InSe in Pnnm, no. 58 by derived from HSE06, and from the study of doping limits (r2SCAN+rVV10, against HSE06's band edges) → span between the two doping limits 1.81 eV
CaTa₂O₆ in Pmma, no. 51, (101) surface plane by DFT (r2SCAN) (remark: about 0.4 eV less on a face of like energy) → semilocal electron affinity 3.43 eV, semilocal ionisation energy 6.73 eV
Dy₄RuTe in Pnma, no. 62 by DFT (r2SCAN) → shear modulus 32 GPa, Young's modulus 81 GPa
YAl7Si16O40(O2)4 in P1 by r2SCAN+rVV10 → density 2.80 g/cm³, energy above competing phases 112 meV/atom, cohesive energy 6.29 eV/atom
monoclinic Rb₂KYF₆ by DFT (r2SCAN) → density 3.47 g/cm³, energy above competing phases 5 meV/atom, cohesive energy 4.75 eV/atom
Y₂OsC₂ in Pnma, no. 62, (011) surface plane by DFT (r2SCAN) → work function 2.56 eV
InSb₃Se₆ in P2₁/m, no. 11 by DFT (r2SCAN) → net moment 0.00 μB per atom
MgGa₂SnN₄ in I-42m, no. 121 by DFT (r2SCAN) → density 5.58 g/cm³, energy above competing phases 43 meV/atom, cohesive energy 4.24 eV/atom